According to HSE06 hybrid DFT, an Y vacancy in bixbyite Y2O3 (charge +2, spin 3/2, on the Y site with 6 O at a mean 2.28 Å, about C2 symmetry, nucleus: Y with 6 O at 2.22 to 2.32 Å, 2.29 Å from the atom with the most spin, mean of 2 alike) (remark: the state is in doubt; the ground state is unsure; the isotropic part lacks core polarization) has a smallest-magnitude principal component of A(⁸⁹Y) of 2.07 MHz, a ⁸⁹Y principal hyperfine coupling constant (intermediate in magnitude) of 2.16 MHz and a largest-magnitude principal component of A(⁸⁹Y) of 2.37 MHz.